Computed values

Task: estimate the HSEsol result for MnP-type WP (uniaxial strain ∥ [100]: -2%).
Answer: theoretical band gap 0.0 eV
Experimentally, unstrained WP (B31, Pnma) has a band gap of 0 eV (a metal, no gap).

Q: What does HSE12 give for orthorhombic Pt2Pd2Cd (Immm, no. 71)?
A: The theoretical band gap is 0.0 eV.

Q: What does HSE06+D3(BJ) give for PN (P1)?
A: The theoretical band gap is 2.6 eV.

Q: What does DD-RSH-CAM give for orthorhombic SiS2 (Ibam) (-1% uniaxial strain along [100])?
A: The theoretical band gap is 5.0 eV.

Task: estimate the DFT (LDA) result for rhombohedral VNbMoP3 (R3, no. 146) (biaxially strained by +1.6% in the (0001) plane).
Answer: theoretical band gap 0.0 eV

Q: What does DFT-HSE06 give for monoclinic ordered Al0.5Ga0.5VO4 (C2/m, no. 12)?
A: The theoretical band gap is 4.7 eV.

Task: estimate the vdW-DF-cx result for orthorhombic Sc3As2S (Immm, no. 71) (biaxially strained by -1% in the (100) plane).
Answer: theoretical band gap 0.0 eV

Task: estimate the OFR2 result for rhombohedral ordered CaHg0.5Zn0.5S2 (R3m, no. 160).
Answer: theoretical band gap 1.2 eV

Q: What does DFT-HSE06 give for trigonal GeSc4STe6 (P-3m1, no. 164)?
A: The theoretical band gap is 0.6 eV.

Q: What does GW (G0W0 from r2SCAN) give for tetragonal ordered Cd0.2Hg0.4Zn0.4Se (I-4m2, no. 119)?
A: The theoretical band gap is 0.8 eV.

Q: What does DFT-HSE06 give for trigonal InAlWO6 (P-31c, no. 163) (biaxially strained by +3% in the (0001) plane)?
A: The theoretical band gap is 3.8 eV.

Task: estimate the TASK result for orthorhombic Ag2HgSiTe4 (Pmn2_1, no. 31).
Answer: theoretical band gap 0.7 eV

Q: What does BEEF-vdW give for monoclinic V2MoTe6 (C2/m, no. 12)?
A: The theoretical band gap is 0.0 eV.

Task: estimate the BLYP result for SrAg2Se2 (I4/mmm).
Answer: theoretical band gap 0.4 eV

Q: What does DFT-r2SCAN give for AuSnSb (Pmn21)?
A: The theoretical band gap is 0.0 eV.

Task: estimate the HSE12s result for trigonal Cu2TiP2 (P-3m1, no. 164).
Answer: theoretical band gap 0.0 eV